DFT results

## rhombohedral GeBi$_2$Te$_4$ (space group No. 166)
r2SCAN+rVV10 results
a-axis length: 4.335 Å
cell length c: 41.88 Å
density: 7.315 g/cm3
mean nearest-neighbour distance: 3.027 Å
expt.: a = 4.324, c = 41.38 Å (hexagonal), density = 7.512 g/cm³ (trigonal, calculated from X-ray cell)